Computed values

compound; space group; system; theory; result
TaPb2CGe2; P3m1; at 0.5 GPa; GGA-PBE; D(E) averaged from about 0.2 eV below to about 0.2 eV above EF 0.460 states/eV per atom
CaVAsO₆; No. 8; biaxially strained by +0.5% in the (001) plane; r2SCAN meta-GGA; first-shell O bond distance (max.) 1.959 Å
Sc₅InN₆; No. 10; (001)-plane biaxial strain: +2.4%, cell clamped out of plane; MACE-MPA-0 (machine-learned potential); "strain energy Es 19.46 meV per atom; average in-plane stress (σxx + σyy)/2 (tensile > 0) 10.57 GPa"
Co5Pt2Cu; P3m1; +1.5% biaxial strain in the (0001) plane, other dimensions held; r2SCAN meta-GGA; "D(E) averaged from about 0.2 eV below to about 0.2 eV above EF 0.824 states/eV per atom; spin polarization P close to the Fermi level -64.69 %; largest local spin magnetic moment μ_spin 2.089 μB"